- 4H-SiC (P63mc), As on Si's site next to Cl on C's site, on the hexagonal site of C and the hexagonal site of Si, net spin 0 μB at charge +2 and 1 μB at charge +1, in a metastable form at charge +2: DD-r2SCAN (remark: depends on the cell's size) (2+/+) double donor level above the valence band 2.31 eV, (2+/+) double donor level below the conduction band 1.19 eV
- vacancy of B beside O on N's site in free-standing monolayer h-BN: r2SCAN+rVV10 (remark: such values missed their lab check) (0/-) acceptor level above the valence band 2.35 eV, absolute (0/-1) transition level (vacuum level = 0) -3.69 eV
- ordered Hf0.5Zr0.5O2 (Pc, #7), F_O-H_i pair, O position, neighbour shell 1 Hf + 2 Zr averaging 2.11 Å, spin moment 0 μB at q = 0, 1 μB at q = -1: DD-r2SCAN (remark: one charge is never the lowest (negative U)) (0/-) acceptor level above the valence band 5.54 eV, (0/-) acceptor level below the conduction band 0.79 eV
- monoclinic HfO2 (P21/c), Sr on Hf's site next to a vacancy of O, on the O site with 3 Hf neighbours at a mean 2.08 Å, net spin 0 μB at charge +2 and 1 μB at charge +1, in a metastable form at charge +1: HSE (remark: one charge is never the lowest (negative U)) (2+/+) double donor level above the valence band 3.85 eV, (2+/+) double donor level below the conduction band 1.87 eV
- zircon (ZrSiO4), point defect Na_Zr: DD-RSH-CAM (+/-) transition level above the valence band 2.03 eV, (+/-) transition level below the conduction band 5.97 eV, (-/3-) transition level above the valence band 2.57 eV, (-/3-) transition level below the conduction band 5.43 eV
- MgZn3Se4 (P-43m), Nb on Zn's site, an ordered alloy: HSE (remark: less sure for a partly filled d or f shell; a charge may not be stable; the host's gap may be too narrow) (3+/2+) triple donor level above the valence band 0.07 eV, (3+/2+) triple donor level below the conduction band 2.57 eV
- gallium arsenide (GaAs), Si_As-Si_As pair, global-minimum configuration found for each charge state: DD-r2SCAN (remark: the pair may not be bound) (-/2-) double acceptor level above the valence band 0.37 eV, pressure coefficient of the (-1/-2) transition level relative to the valence band maximum 7 meV/GPa, pressure coefficient of EC − ε(-1/-2) 107 meV/GPa
- alpha-arsenic triselenide, point defect Mn_i: HSE (remark: a lower state may be missing; less sure for a partly filled d or f shell; this method missed its lab check) (2+/0) transition level above the valence band 1.52 eV, (2+/0) transition level below the conduction band 0.52 eV
- gallium nitride (GaN), point defect Ta_i, total magnetic moment 1 μB for q = +2 and 0 μB for q = +1, metastable configuration at q = +2: HSE (remark: the same atoms are lower as another defect) (2+/+) double donor level above the valence band 1.94 eV, (2+/+) double donor level below the conduction band 1.27 eV
- sinoite (disilicon dinitride oxide), point defect Cr_Si, μ_tot(q = -1) = 3 μB, μ_tot(q = -2) = 4 μB: DD-r2SCAN (-/2-) double acceptor level above the valence band 5.86 eV, (-/2-) double acceptor level below the conduction band 2.18 eV
- InGaZnO4 (P2/m), Mg on Zn's site next to interstitial F, with its cations ordered, net spin 1 μB at charge 0 and 0 μB at charge -1: HISS (remark: the same atoms are lower as another defect; this method missed its lab check) (0/-) acceptor level above the valence band 1.45 eV, (0/-) acceptor level below the conduction band 2.60 eV
- diamond-cubic Ge (Fd-3m), N on Ge's site next to Sn on Ge's site, net spin 1 μB at charge 0 and 0 μB at charge -1: HISS (remark: this method missed its lab check) (0/-) acceptor level above the valence band 0.48 eV, (0/-) acceptor level below the conduction band 0.58 eV